DFT results

[r²SCAN+rVV10] Cr5KTe6Se2 (space group C2/m, #12): shortest Cr–Se distance = 2.52 Å, shortest Cr–Te distance = 2.70 Å, shortest K–Te distance = 3.67 Å
[r2SCAN] intermetallic CrCo5Al6 (space group Cmmm, #65): ρλ figure of merit along the worst transport axis = 28.3 ×10⁻¹⁶ Ω m², current spin polarization = 37 %
[r²SCAN+U] copper zinc molybdenum oxide (Cu8Zn7Mo12O48) (space group P1, #1): volume per atom = 12.8 Å^3/atom
[r²SCAN+rVV10] AgMg2GaTe4 (space group I-42m): rate of change of the band gap with pressure = 79.3 meV/GPa, calculated band-gap deformation potential dE_g/d ln V = -3.41 eV, calculated direct band gap deformation potential ∂E_g,dir/∂ln V = -3.43 eV, B = 43.0 GPa
[r2SCAN] intermetallic Zr5Pd (space group Cmmm, #65): electric field gradient (EFG) V_zz at palladium nuclei = -5.44 ×10²¹ V/m², EFG asymmetry (Pd) = 0.92, magnitude of C_Q(Pd) = 86.8 MHz, highest Pd NQR frequency = 23.3 MHz
[r²SCAN+rVV10] In2GeSe (space group I-42d, #122): magnitude of C_Q(Ge) = 2.82 MHz, highest Ge NQR frequency = 0.469 MHz, electric field gradient (EFG) V_zz at selenium nuclei = 1.15 ×10²¹ V/m², EFG asymmetry (Se) = 0.00
[r2SCAN] Pb2Al2Si2O9 (space group Pbcn): compression modulus = 104 GPa
[r²SCAN+rVV10 shifted to the HSE06 gap] C34H28CoN4O10 (space group P-1, #2): long-wavelength index of refraction = 1.82, electronic contribution to the dielectric constant = 3.31, refractive index at a wavelength of 589 nm = 1.91, static electronic birefringence = 0.447, optical birefringence at 589 nm = 0.562, threshold energy for direct absorption of 1 per micrometer = 2.30 eV
[r2SCAN] intermetallic Ta2Ga3Al4 (space group C2/m, #12): imaginary part of the interband dielectric function at 3 eV = 27, imaginary part of the interband dielectric function at 5 eV = 16
[HSE06] iron platinum oxide (FePt3O8) (space group P63mc, #186): calculated E_g = 0.31 eV
[r²SCAN+rVV10] C16H20FNO2 (space group P1, #1): calculated smallest direct band-gap energy E_g,dir = 4.31 eV
[r2SCAN] intermetallic Sc2NbCo9 (space group R-3m, #166): heat of formation = -0.09 eV per atom